Computed values

When a two-dimensional crystal of Nb1 S2 Te2 W1 in No. 8 (1 layer) is calculated with r2SCAN+D3(BJ), the density of states within about 0.2 eV of the Fermi energy is 0.601 states/eV per atom.

We ran hybrid DFT (HSE06) on Au2 C1 N1 V4(10-10) in No. 164 (7.6 Å film) and found that its density of states within about 0.2 eV of the Fermi energy is 0.471 states/eV per atom.

When half-Heusler ScPtSn is calculated with BEEF-vdW, the density of states within about 0.2 eV of the Fermi energy is 0.948 states/eV per atom and the Fermi-surface average of vF is 3.325 10⁵ m/s.

We ran DFT (r2SCAN) on a neutral Zr vacancy in Zr2O in P-31m (27-atom cell) and found that its average outward displacement of the defect's nearest neighbors is 0.116 Å and its maximum atomic displacement in the host lattice is 0.133 Å.